Computed values

| Crystal | Case | Theory | Remark | Result |
|---|---|---|---|---|
| a free-standing (001) film of 6 cation layers cut from polar orthorhombic (Pca21) HfO2 | polar axis c, with 2 H2O taken up on each face and 1 × (H⁺ taken off on the positive face and H⁺ added on the negative face) per 26 Å² cell | one-shot HSE06 on r2SCAN+rVV10 orbitals and geometries | not checked against measurements | surface energy (mean of both faces, relative to the crystal and free H2O at 0 K) -0.1 J m⁻²; energy above the monoclinic bulk (space group P21/c), with H2O referenced to the free molecule at 0 K 45.7 meV per cation; bulk energy of the parent phase with respect to monoclinic P21/c bulk 71.9 meV per cation |
| unsupported 6-cation-layer ZrO2 (001) slab cleaved from the monoclinic P21/c phase | clean film held at -3% biaxial lattice strain | r2SCAN on r2SCAN+rVV10 geometries | not checked against measurements | surface energy (mean of both faces, relative to the equally strained crystal) 1.4 J m⁻²; energy with respect to strain-free monoclinic bulk (P21/c) 463.7 meV per cation; total energy of the uncleaved crystal at matching strain relative to that of undeformed monoclinic bulk (space group P21/c) 88.9 meV per cation; magnitude of the vacuum potential step across the slab 0.00 eV |
| unsupported 12-cation-layer Hf0.5Zr0.5O2 (110) slab cleaved from the monoclinic P21/c phase | Hf and Zr ordered on alternating planes, unpassivated | one-shot HSE06 on r2SCAN+rVV10 orbitals and geometries | not checked against measurements | surface energy (mean of both faces) 1.4 J m⁻²; excess energy over the monoclinic bulk crystal (space group P21/c) 287.3 meV per cation; bulk energy of the parent phase with respect to monoclinic P21/c bulk 0.1 meV per cation |